PBEsol ΔSCF on r2SCAN+rVV10 geometries gives a Cl atom (bonded to Ta; Cl-Ta 2.31 Å; one of 2 alike) of intact adsorbed TaCl5 on bare monoclinic-phase HfO2 (-111) substrate (surface coverage 0.76 nm⁻²) (remark: its lab check passed, but had no case like this) a Cl 2p3/2 core ionization energy (relative to the vacuum level of the surface with no adsorbate, calibrated using one experimental peak) of 204.20 eV.

PBEsol ΔSCF on r2SCAN+rVV10 geometries predicts that a Cl atom (bonded to Si of the surface) of reacted SiCl4 (split into Cl3Si (on Si) and Cl (on Si)) on clean silicon (111) surface with its 2×2 adatom–rest-atom reconstruction (surface coverage 0.65 nm⁻²) (remark: its lab check passed, but had no case like this; the real surface's full reconstruction is left out; other products may be lower) has a Cl 2p3/2 core ionization energy (relative to the vacuum level of the surface with no adsorbate, calibrated using one experimental peak) of 203.68 eV.

PBEsol ΔSCF on r2SCAN+rVV10 geometries predicts that a Cl atom (bonded to 3 W of the surface) of reacted SiH3Cl (split into SiH3 (on W) and Cl (on W)) on clean (110) surface of tungsten (surface coverage 0.88 nm⁻²) (remark: its lab check passed, but had no case like this; other products may be lower) has an EB(Cl 2p3/2) (EF = 0, calibrated to one experimental line) of 199.70 eV.

r2SCAN ΔSCF on r2SCAN+rVV10 geometries predicts that a Cl atom (bonded to Si, and to Al of the surface; Cl-Si 2.34 Å, Cl-surface Al 2.33 Å; one of 2 alike) of intact adsorbed SiCl4 on AlN(0001), with three F for every four top Al atoms (coverage 1.00 per nm²) (remark: its lab check passed, but had no case like this; the slab has an unscreened polarization field; the slab's own field lowers the top's lines by roughly 0.55 eV against the substrate's; at best metastable, as a reacted form is lower; a bond of the surface opens) has a Cl 2p3/2 core ionization energy (relative to the vacuum level of the surface with no adsorbate, calibrated using one experimental peak) of 206.03 eV.

PBEsol ΔSCF on r2SCAN+rVV10 geometries predicts that a Cl atom (bonded to W) of intact adsorbed WCl5 on pristine TiN(100) (surface coverage 0.86 nm⁻²) (remark: its lab check passed, but had no case like this; a charge-transfer final state, so the main line may lie higher) has an EB(Cl 2p3/2) (EF = 0, calibrated to one experimental line) of 197.74 eV.

PBEsol ΔSCF on r2SCAN+rVV10 geometries gives a Cl atom (bonded to Ga of the surface; accepting 3 H bonds from O) of reacted HCl (split into Cl (on Ga) and H (on O)) on hydroxylated β-Ga2O3(010) surface with 5.8 terminal and 5.8 bridging OH groups per nm² (surface coverage 0.73 nm⁻²) (remark: its lab check passed, but had no case like this; other products may be lower) a Cl 2p3/2 core ionization energy (relative to the vacuum level of the surface with no adsorbate, calibrated using one experimental peak) of 203.38 eV.

HSE06 ΔSCF on r2SCAN+rVV10 geometries predicts that a Cl atom (bonded to Zn of the surface; accepting 2 H bonds from O) of reacted MoO2Cl2 (split into ClHMoO3 (with OH from the slab, with no bond to the surface) and Cl (on Zn)) on hydroxylated wurtzite ZnO(10-10), with 3.0 terminal OH, 3.0 bridging OH and 3.0 H2O per nm² (coverage 0.75 per nm²) (remark: its lab check passed, but had no case like this; other products may be lower) has a Cl 2p3/2 core ionization energy (relative to the vacuum level of the surface with no adsorbate, calibrated using one experimental peak) of 203.41 eV.

HSE06 ΔSCF on r2SCAN+rVV10 geometries predicts that a Cl atom (in ClOP; bonded to P) of the adsorbed product of the step O-H* + O-POCl2* → (O)2POCl* + HCl (earlier: POCl3 binds at O-H and loses Cl as HCl) on amorphous SiO2 surface at a coverage of 4.1 OH per nm² (surface coverage 0.69 nm⁻²) (remark: its lab check passed, but had no case like this; one small patch, and a learned potential made the glass; the surface is metastable, as it has a lower form; the product may have lower forms) has a Cl 2p3/2 core ionization energy (relative to the vacuum level of the surface with no adsorbate, calibrated using one experimental peak) of 206.67 eV.

r2SCAN ΔSCF on r2SCAN+rVV10 geometries gives a Cl atom (bonded to Si, and to Zr of the surface; one of 2 alike) of intact adsorbed SiCl4 on bare monoclinic ZrO2(-111) (coverage 0.75 per nm²) (remark: its lab check passed, but had no case like this; at best metastable, as a reacted form is lower) a Cl 2p3/2 core ionization energy (relative to the vacuum level of the surface with no adsorbate, calibrated using one experimental peak) of 204.28 eV.

PBEsol ΔSCF on r2SCAN+rVV10 geometries gives a Cl atom (bonded to Hf, and to Ti of the surface; one of 3 alike) of intact adsorbed HfCl4 on TiO2(001) (anatase, hydroxylated, terminal OH at 4.7 nm⁻²) (surface coverage 0.78 nm⁻²) (remark: its lab check passed, but had no case like this; the real surface's full reconstruction is left out) a Cl 2p3/2 core ionization energy (relative to the vacuum level of the surface with no adsorbate, calibrated using one experimental peak) of 204.21 eV.

r2SCAN ΔSCF on r2SCAN+rVV10 geometries predicts that a Cl atom (bonded to Si of the surface) of reacted BCl3 (split into BCl2 (on N) and Cl (on Si)) on adsorbate-free β-Si3N4(10-10) (surface coverage 0.76 nm⁻²) (remark: its lab check passed, but had no case like this; other products may be lower) has a Cl 2p3/2 core ionization energy (relative to the vacuum level of the surface with no adsorbate, calibrated using one experimental peak) of 205.29 eV.

r2SCAN ΔSCF on r2SCAN+rVV10 geometries predicts that a Cl atom (bonded to Nb, and to Al of the surface; one of 4 alike) of intact adsorbed NbCl5 on pristine NiAl(110) (surface coverage 1.08 nm⁻²) (remark: its lab check passed, but had no case like this) has an EB(Cl 2p3/2) (EF = 0, calibrated to one experimental line) of 198.46 eV.

PBEsol ΔSCF on r2SCAN+rVV10 geometries predicts that a Cl atom (bonded to Mo, and to 2 Cu of the surface) of intact adsorbed MoO2Cl2 on clean (100) surface of copper (surface coverage 0.99 nm⁻²) (remark: its lab check passed, but had no case like this; at best metastable, as a reacted form is lower) has an EB(Cl 2p3/2) (EF = 0, calibrated to one experimental line) of 198.47 eV.